Calculated properties

the La + Re system (two neutral atoms in free space) (Φ = V/V_C, with V_C the bare-nucleus Coulomb repulsion, lowest electronic state found) was studied in scalar-relativistic r2SCAN (remark: not checked against measurements; r2SCAN's free La atom has a configuration that isn't the lowest in CCSD(T); lacks spin-orbit coupling, which matters here), where its Coulomb screening function at an internuclear distance of 1.8 Å equals 4.01e-05, its Coulomb screening function at an internuclear distance of 2 Å equals -8.94e-05 and its Coulomb screening function at an internuclear distance of 2.2 Å equals -0.000133.